Calculated properties

non-crystalline HfO2 with 6.7 surface OH groups per square nanometer, reaction Hf(NMe2)4 → HfC8H24N4(H)* (in which the surface's O-H bond parts, with what it took from the surface in brackets; Hf(NMe2)4 = tetrakis(dimethylamido)hafnium) at a full inhibitor layer of phenylphosphonic acid (bound by PhPO3H2 + OH* → PC6H5O3* + H* + H2O; 3.3 per nm²), less one molecule per cell,, 1.19 nm² periodic slab model
functional: ωB97M-V//r²SCAN+rVV10
remark: not checked against measurements; one patch of a glass that a learned potential made
ΔE_rxn (separated reactants → adsorbed products): -1.54 eV